First-principles data

Compound; Symmetry; System; Functional; Remark; Result
Li3UO4; I4/mmm; neutral Li vacancy (site 1 of 2), 40-atom cell; DFT (r2SCAN); -; "net spin moment of the cell 4 μB; largest spin moment on one atom 0.995 μB"
Al3PAsSb; C222, orthorhombic; -; mBEEF; doubtful: it includes the strain energy of another functional's geometry; energy of formation -0.52 eV per atom
MgRbBO3; P213, cubic; neutral V(Mg), 24-atom cell, chemical potentials of the pure elements; LAK; doubtful: it includes the strain energy of another functional's geometry; defect formation energy 9.04 eV
Nb3TaTi4C8; C2/m, monoclinic; neutral Nb(Ti) (site 2 of 2), 48-atom cell, chemical potentials of the pure elements; DFT (PBEsol); -; defect formation energy 0.68 eV
AlInSc2N4; Cmmm, orthorhombic; Mg(Al), 1 out of 6; DFT (PBEsol); -; substitution energy 1.36 eV
(10-10)-oriented MgSr2S3 surface; P-3m1, trigonal; 14.0 Å thick; HISS; -; theoretical band gap 2.88 eV
Y2RhPd; Fm-3m; (110) surface, 7.3 Å film; hybrid DFT (HSE06); doubtful; density of states within about 0.2 eV of the Fermi level 0.625 states/eV per atom
MoWS2Se2; P2/m, monoclinic; freestanding sheet, N = 3 layers; optB86b-vdW; doubtful; electron affinity 4.60 eV